Calculated properties

[PBE0-D3(BJ)//ωB97X-D3(BJ)] the gas-phase dissociative ionization e⁻ + SiClI2 → SiClI⁺ + I + 2 e⁻ (remark: not checked against measurements): E_th (thermochemical, 0 K) = 10.66 eV
[r2SCAN meta-GGA] Ge in Fd-3m, ordered alloy with Si on 1 of 8 Ge sites, neutral Ge7Si cell of symmetry P-43m, in tension along [111], other stresses relaxed: deformation energy ΔE at 15% strain in tension = 190.0 meV per atom, deformation energy ΔE at 17.5% strain in tension = 242.2 meV per atom, deformation energy ΔE at 20% strain in tension = 294.4 meV per atom, deformation energy ΔE at 22.5% strain in tension = 344.1 meV per atom
[HSE06 on r2SCAN+rVV10 geometries] polar orthorhombic (Pca21) Hf0.5Zr0.5O2 with Ga on 3.12% of the cation sites and F on 1.56% of the anion sites, stress-free, one quasi-random Zr16Hf15GaO63F cell, lowest unconstrained path found for polarization reversal in 32 formula units (remark: not checked against measurements; its saddle is one of uniform reversal): ferroelectric switching barrier = 47.5 meV per formula unit
[HSE06 hybrid DFT] Si, substitutional Ta atom (Ta_Si), charge -1, spin 1, about Td symmetry, nucleus: Si with 4 Si at 2.35 to 2.36 Å, 7.72 Å from the atom with the most spin, mean of 12 alike: Voronoi atomic spin population ρ = 0.002 electrons
[r2SCAN meta-GGA] a-InGaZnO4 at a low density of 4.75 g/cm³, O atom (bonded to 3 In; to 4 In without the defect; 2.93 Å from the defect) at an O vacancy (charge 0; the missing O was bonded to 3 In; nearest metals In at 1.9 Å, In at 2.0 Å, In at 3.0 Å, Zn at 3.3 Å and In at 3.6 Å) (remark: not checked against measurements; a learned potential made the glass; with the core hole its sign may differ): initial-state chemical shift of the O 1s binding energy from its mean in the defect-free film = 0.03 eV, change in the atom's initial-state O 1s binding energy on introducing the defect = -0.09 eV
[HSE06 on r2SCAN geometries] amorphous In-Ga-Zn oxide (In:Ga:Zn = 4:1:1), H atom (neighbours Ga at 1.78 Å (which has 4 O), In at 1.84 Å (5 O); nearest O at 2.47 and 2.48 Å) at an O vacancy holding one H (charge -1; as H on metal; the missing O was bonded to 1 In and 2 Ga; nearest metals Zn at 1.7 Å, In at 1.8 Å, In at 2.3 Å, In at 2.4 Å and Ga at 3.5 Å) (remark: such values missed their lab check, which had only other elements; a learned potential made the glass; metals trap two of the electrons, and in HSE06 such forms are almost never as stable as charge +1): ²H quadrupole coupling constant C_Q = 0.073 MHz, η_Q = 0.16
[r2SCAN meta-GGA] scandium-doped wurtzite AlN (33.3% of cation sites), (0001) film, -1% biaxial strain, one Al32Sc16N48 SQS, single-domain (remark: not checked against measurements): clamped-film piezoelectric coefficient d33,f along the film normal = 8.60 pm/V
[harmonic transition-state theory on r2SCAN+rVV10//rev-vdW-DF2] process Mo(NH)Cl(a) → Mo(HCl)N(a) on a β-Mo2N(001) slab terminated by Mo/N (remark: the same calculation in rev-vdW-DF2 missed its lab check on barriers; a lower path, on which other bonds change too, may exist; a much lower path may exist): log10 of the forward rate constant in s⁻¹ at 200 °C = -21.2, log10 of the forward rate constant in s⁻¹ at 300 °C = -15.1, log10 of the forward rate constant in s⁻¹ at 400 °C = -10.7, log₁₀ of the backward rate constant k_b (s⁻¹) at 300 °C = 5.3
[RPBE] hexagonal TaN in P-6m2, hexagonal, WC structure, sheared on the (0001) plane in the [1-100] direction with 4 GPa superimposed hydrostatic pressure, other stresses relaxed, stress and strain measured from the pressurized state (remark: not checked against measurements): ideal shear strength (first maximum of the true stress) = 26.2 GPa, engineering shear strain γ at the ideal shear strength = 15.4 %
[ωB97M-V//ωB97X-D3(BJ)] Cl⁻ formation from gaseous PFCl2 by electron-induced ion-pair dissociation, leaving PFCl⁺ (remark: not checked against measurements): E_th (thermochemical, 0 K) = 8.53 eV
[rev-vdW-DF2 + harmonic transition-state theory] outward hopping of atomic H at the Rh(111) facet, H areal density 1.8 nm⁻², initial state: most stable site 2.15–4.3 Å deep, final state: most stable subsurface site ≤ 2.15 Å deep, no tunneling: lg(k/s⁻¹) at 200 °C = 6.8, lg(k/s⁻¹) at 300 °C = 7.9, lg(k/s⁻¹) at 400 °C = 8.6
[rev-vdW-DF2] Al(EtCp) adsorbed on Al/Ni-terminated NiAl(110): d_min(Al–Ni), adsorbate Al to surface Ni = 2.38 Å, shortest Al_ads–Al_surf distance = 2.84 Å, maximum C-C bond length within the adsorbate = 1.53 Å, maximum Al-C bond length within the adsorbate = 2.29 Å
[PBEsol on rescaled r2SCAN geometries] cubic CoSi2 in Fm-3m, cubic, unsupported 3.1-nm-thick nanosheet with (100) faces, made, thickness 23 atomic layers, two Si-terminated surfaces, T = 300 K, I ∥ [001] (remark: not checked against measurements): Sharvin conductance per unit width = 31.7 G₀/nm, ballistic conductance per unit area = 0.793 ×10¹⁵ S/m², specific ballistic conductance (G/A) divided by its bulk value = 0.984, conductivity relative to bulk at the same constant relaxation time = 0.872
[rev-vdW-DF2] the reaction cyclo[CH2CHCHCHCHCH]* → C6H6* + H* on Al-terminated RuAl(100) (remark: not checked against measurements): reaction energy at infinite separation of the adsorbed species = -0.07 eV
[HSE06 + Boltzmann transport with a constant relaxation time] monoclinic Mo2As3 in C2/m, monoclinic, r²SCAN geometry, b < c < a setting (remark: the same calculation in r2SCAN missed its lab check on Hall coefficients for a constant mean free path; a component's sign depends on the scattering that is assumed; so anisotropic that a polycrystal's value can lie far from the mean): direction-averaged ordinary low-field Hall coefficient R_H at 295 K (negative for electrons) = 11.7 ×10⁻¹⁰ m³/C
[rev-vdW-DF2] CH2NH adsorbed on the Co (0001) facet (remark: this method missed its lab check): ΔE_ads (negative for stable adsorption) = -1.53 eV, E_f [CH4(g)/NH3(g)/H2(g) reference] = 0.87 eV